First-principles data

compound & symmetry & theory & result \\
\hline
Sn$_4$GeTe$_4$Se & R3m & HSE & calculated least direct gap 0.45 eV \\
orthorhombic VCrO$_4$ & Cmcm & HSE & calculated least direct gap 3.99 eV \\
CaRbAs & P4/nmm & HSE & calculated least direct gap 2.32 eV \\
NiTiF6 & R-3 & HSE & calculated least direct gap 5.06 eV \\
Ba$_2$MgB$_2$O$_6$ & R$\bar{3}$m & HSE & calculated least direct gap 6.55 eV; density 5.03 g/cm³; energy above competing phases -13 meV/atom \\
MgIrF6 & R-3 & HSE & calculated least direct gap 2.19 eV \\
Sn$_2$Ti$_3$Li$_4$O$_{12}$ & C2/c & HSE & calculated least direct gap 4.48 eV; calculated band gap with spin-orbit coupling 4.49 eV; density 4.30 g/cm³; energy above competing phases 67 meV/atom \\
CeSiBO5 & P31 & HSE & calculated least direct gap 4.68 eV \\